DFT results

1. ordered RuGe0.75Si0.25 (R3), point defect Ga(Si), 1 in 4: DFT-r2SCAN substitution energy E_sub 0.52 eV
2. bcc Fe (Im-3m), Ni substituting for Fe, 1 in 32: PET-OMat-S (machine-learned potential) substitution energy E_sub 0.10 eV
3. rutile CrO2 (P42/mnm), Al substituting for Cr, 1 in 8: DFT-PBEsol substitution energy E_sub -1.87 eV
4. GeSi2N4 (Imma), S substituting for N (next to 1 Ge and 3 Si), 1 in 16: MACE-MPA-0 (machine-learned potential) substitution energy E_sub 3.52 eV
5. MoAsBr, Se substituting for Br in a sheet, 1 in 12: DFT-PBEsol substitution energy E_sub -0.06 eV
6. GaAlO3 (R32), Ge substituting for Al, 1 in 8: optB88-vdW (remark: doubtful: it includes the strain energy of another functional's geometry) substitution energy E_sub 6.12 eV
7. MoSTe (P6_3mc), point defect W(Mo), 1 in 8: DFT (LDA) (remark: doubtful: it includes the strain energy of another functional's geometry) substitution energy E_sub 0.42 eV
8. SnGeSi (P-3m1), point defect P(Si), 1 in 8: PET-OMAD-S (machine-learned potential) substitution energy E_sub 0.31 eV
9. ZnAl (R-3m), Pb substituting for Al, 1 in 16: WC (remark: doubtful: it includes the strain energy of another functional's geometry) substitution energy E_sub 1.30 eV
10. Mo3TlTe3 (P63/m), In substituting for Tl, 1 in 4: PET-MAD-S 1.6 (machine-learned potential) substitution energy E_sub 0.38 eV
11. Zn3CdMg2O6 (P3m1), point defect F(O) (site 3 of 6), 1 in 18: PBE+D3(BJ) (remark: doubtful: it includes the strain energy of another functional's geometry) substitution energy E_sub -0.23 eV
12. Si2CGe (R3m), P substituting for C, 1 in 7: DFT-PBEsol (remark: doubtful) substitution energy E_sub -0.86 eV